First-principles data

With PBEsol, we obtain for NiPtSi₂ (P2₁/m, #11) an atomic volume of 13.4 Å³/atom.
With PBEsol, we obtain for ordered Zn₀.₂₅Hg₀.₇₅Te (P-43m, #215) an atomic volume of 32.7 Å³/atom.
With PET-OMAD-S (machine-learned potential), we obtain for Cd₃SeSn₂Te₄ (I4/mmm, #139) an atomic volume of 27.6 Å³/atom.
Calculations on Al₅AsPSb₃ (Imm2, #44) with r2SCAN yield an atomic volume of 26.1 Å³/atom.